wurtzite-type Ga0.67Sc0.33N(0001) capacitor with N-terminated HfN(111) electrodes at zero bias, 8 cation planes thick, ordered alloy with zigzag chains of the rarer cation, rock-salt HfN strained to fit the film, abrupt single-domain model, at the interface that the polarization points away from by r2SCAN+rVV10 (remark: not checked against measurements; an electrode reconstructed) → density of atomic contacts across the interface between film-side N and electrode-side Hf 7.0 per nm², shortest distance from a film nitrogen atom to an electrode hafnium atom 2.05 Å, mean interfacial bond length between film N and electrode Hf 2.05 Å, density of atomic contacts across the interface between film-side Ga and electrode-side Hf 14.1 per nm², shortest distance from a film gallium atom to an electrode hafnium atom 3.34 Å, mean interfacial bond length between film Ga and electrode Hf 3.36 Å